DFT results

Compound & Space group & System & Functional & D(E) averaged from about 0.4 eV below to about 0.4 eV above E$_{F}$ [states/eV per atom] \\
\hline
GaBAs$_{2}$ & P3m1 & - & PBE & 0.069 \\
Ge$_{2}$SiC & P3m1 & gallium atom occupying a germanium lattice site (next to 1 C), sublattice concentration 1/18 & GFN1-xTB (tight binding) & 0.194 \\
nonacobalt octasulfide (Co$_{9}$S$_{8}$) & Fm-3m & gallium atom occupying a cobalt lattice site (6-fold site), sublattice concentration 1/18 & PBEsol & 0.539 \\
Ti$_{8}$N$_{5}$ & P-4m2 & oxygen atom occupying a nitrogen lattice site (site 2 of 4), sublattice concentration 1/10 & PBEsol & 0.575 \\